When AlZn2NSe2 in Cmc2_1 is calculated with TASK, the electron effective mass is 0.21 m_e.
When BeCuGaTe3 in Cc is calculated with TPSS, the electron effective mass is 0.26 m_e.
We ran r2SCAN on Al6Ba4O12Te in I-43m (at the lattice parameters of Sr4Al6O12Te) and found that its electron effective mass is 0.38 m_e.
We ran r2SCAN+D3(BJ) on C4H9N5 in C2/c and found that its electron effective mass is 3.99 m_e.
We ran rMGGAC on C24H10F24N10Ir2 in P-1 (remark: doubtful) and found that its electron effective mass is 4.98 m_e.
We ran HSE06+D3 on alpha-tetrafluoromethane in C2/c (at 0.5 GPa) and found that its electron effective mass is 0.66 m_e.
We ran TASK on CuLi2Cl3 in I4/mmm and found that its electron effective mass is 0.46 m_e.
We ran r2SCAN on HgAu2SiS3Se in Cm and found that its electron effective mass is 0.40 m_e.
We ran rVV10 on C10H8Cl2F2N2Pt in P-1 and found that its electron effective mass is 2.15 m_e.
We ran r2SCAN+D3(BJ) on thiourea in P2_12_12 (at 0.5 GPa) and found that its electron effective mass is 1.16 m_e.
We ran PBEsol on barium nickel niobate in P-3m1 (uniaxial strain ε = -1.5% along [11-20]) (remark: doubtful) and found that its electron effective mass is 1.00 m_e.
When CHN5O3 in Cc (uniaxial strain ε = -2.4% along [001]) is calculated with r2SCAN+D3(BJ) (remark: doubtful), the electron effective mass is 8.36 m_e.
We ran HSE06+D3 on nitrogen in P4_2/mnm (at 1 GPa) and found that its electron effective mass is 1.06 m_e.
When GaAlS2Te in P4_3 is calculated with PBEsol, the electron effective mass is 0.44 m_e.
We ran r2SCAN on ytterbium(II) iodide in Pnma and found that its electron effective mass is 0.50 m_e.
We ran LMBJ on Zn4SSe3 in Amm2 (uniaxial strain ε = -1.5% along [010]) and found that its electron effective mass is 0.22 m_e.